{"formula": "Hf2CoNiSi2", "sg": "R3m", "xc": "PBEsol", "density of states within about 0.4 eV of the Fermi level [states/eV per atom]": 1.025, "spin polarisation near the Fermi level [%]": -9.09, "largest spin moment on one atom [μB]": 0.282}
{"formula": "W4Mo5", "sg": "I4/mmm", "xc": "r2SCAN-L", "density of states within about 0.4 eV of the Fermi level [states/eV per atom]": 0.563}
{"formula": "TiAl3-type Pd3In", "sg": "I4/mmm", "case": "Ga_In, site fraction 1/8", "xc": "PBEsol", "remark": "doubtful: the average over energy may be far from the value at the Fermi level itself, and can even change the other way", "density of states within about 0.4 eV of the Fermi level [states/eV per atom]": 0.581}
{"formula": "Sc10In3Te3", "sg": "P-62m", "case": "Sn substituting for In, 1 in 6", "xc": "LDA", "density of states within about 0.4 eV of the Fermi level [states/eV per atom]": 0.894}
{"formula": "CaCu6Ge2", "sg": "P4/mmm", "xc": "N12", "density of states within about 0.4 eV of the Fermi level [states/eV per atom]": 0.311}
{"formula": "tetragonal Pt3Al", "sg": "P4/mbm", "case": "Cu_Pt (site 2 of 3), site fraction 1/24", "xc": "PBEsol", "density of states within about 0.4 eV of the Fermi level [states/eV per atom]": 0.486}
{"formula": "MnFe4Pd2Ni", "sg": "P4/mmm", "xc": "r2SCAN", "density of states within about 0.4 eV of the Fermi level [states/eV per atom]": 0.597, "spin polarisation near the Fermi level [%]": -48.14, "largest spin moment on one atom [μB]": 3.401}
{"formula": "CoNi4", "sg": "R-3m", "case": "V_Ni^0 (next to 3 Co and 9 Ni), 35-atom simulation cell", "xc": "PBEsol", "density of states within about 0.4 eV of the Fermi level [states/eV per atom]": 1.367, "spin polarisation near the Fermi level [%]": -63.76, "net spin moment of the cell [μB]": 28.56, "largest spin moment on one atom [μB]": 1.734}